When FeTe3 (P21/m) is calculated with rev-vdW-DF2, the crystal density is 7.363 g cm⁻³, the mean nearest-neighbour (NN) spacing is 2.631 angstrom, the unit cell dimension a is 6.241 angstrom, the b-axis length is 3.526 angstrom, the unit-cell edge length c is 9.398 angstrom and the average of the 8 shortest interatomic distances from the Fe site is 2.745 angstrom. When Ti4BC (Imma) (pressurized to 4 GPa) is calculated with PBEsol, the electronic density of states near the Fermi level (within about 0.4 eV) is 0.685 states/eV per atom. When LiBSe2 (I-42d) (under uniaxial strain of -1.5% in the [001] direction, other dimensions fixed) is calculated with PBEsol, the computed lowest direct band-gap energy E_dir is 1.733 eV. We ran PBEsol on ScNi2Ga (Cmcm) (remark: without LO-TO splitting) and found that its highest optical phonon frequency at Γ is 303 1/cm. When Al5Co6Ta (Cmmm) is calculated with r2SCAN, the formation enthalpy is -0.52 eV per atom. We ran PBEsol on HgMn2MgSTe3 (Pm) (remark: not the ground state) and found that its formation enthalpy is -0.24 eV per atom. We ran HISS on ScPt3Ge (P4mm) and found that its cell volume per atom is 17.9 Å³ per atom. We ran PBEsol on Pt6Eu2Si (C2/m) (remark: without LO-TO splitting) and found that its highest optical phonon frequency at Γ is 403 1/cm. When Li2Mg2Ca3P4 (P-3m1) is calculated with MACE-MPA-0+D3(BJ) (machine-learned potential), the incompressibility is 61 GPa. We ran SevenNet-l3i5 (machine-learned potential) on MgCu2GeS2Te2 (C2) and found that its incompressibility is 59 GPa. When Ge4SPoTe2 (Fmm2) is calculated with PBEsol, the cell volume per atom is 25.6 Å³ per atom. We ran HSE06 on MoV2Ti (Immm) and found that its formation enthalpy is -0.03 eV per atom. We ran PBEsol on SrRu2O6 (P63/mcm) and found that its formation enthalpy is -1.55 eV per atom. When Lu2ScAlO6 (C2/m) (+1.5% uniaxial strain along [010]) is calculated with r2SCAN, the directionally averaged hole effective mass (harmonic mean) is 1.359 m_e, the elastic strain energy is 2.101 meV/atom and the longitudinal stress in uniaxial tension (+) or compression (−) is 4.002 GPa. When GaAlSc6N8 (C2) is calculated with r2SCAN, the computed lowest direct band-gap energy E_dir is 0.958 eV. We ran r2SCAN on AlY4Sb5 (I4/m) and found that its electronic density of states near the Fermi level (within about 0.2 eV) is 0.268 states/eV per atom. We ran r2SCAN on SnCd2S2Te (I4/mmm) (in the unit cell of Pb2SnS2Te) and found that its electronic density of states near the Fermi level (within about 0.2 eV) is 0.120 states/eV per atom. When Ag2MgSiO4 (I-4) (at 4 GPa) is calculated with SCAN, the cell volume per atom is 12.5 Å³ per atom. We ran TASK on Cr3FeAl4 (P4/mmm) (remark: not the ground state) and found that its net magnetization is 1.50 μ_B/atom. When half-Heusler SnNiTi (F-43m) is calculated with PBEsol, the crystal density is 7.402 g cm⁻³, the mean nearest-neighbour (NN) spacing is 2.541 angstrom, the unit cell dimension a is 5.869 angstrom and the average of the 4 shortest interatomic distances from the Ti site is 2.541 angstrom. Measurements on it find a density of 7.14 g/cm³ (AgAsMg type, powder, X-ray density) and a = 5.93 Å (half-Heusler, MgAgAs type). We ran HSE06 on Sr2Sc2O5 (P4/mmm) (-2% uniaxial strain along [100]) and found that its electron effective mass m* is 0.75 m_e. When 3R-MoS2 (sheared by +6.75% between the [11-20] and [0001] axes) is calculated with r2SCAN+rVV10, the elastic strain energy is 4.040 meV/atom and the shear stress is 1.028 GPa. When CH2ClI (Pna21) (+1% biaxial strain in the (001) plane) is calculated with PET-OMat-S+D3(BJ) (machine-learned potential), the elastic strain energy is 0.132 meV/atom and the average in-plane stress (σxx + σyy)/2 (tensile > 0) is 0.088 GPa. When Pb4CdTe5 (Immm) is calculated with r2SCAN (remark: doubtful), the directionally averaged hole effective mass (harmonic mean) is 0.291 m_e.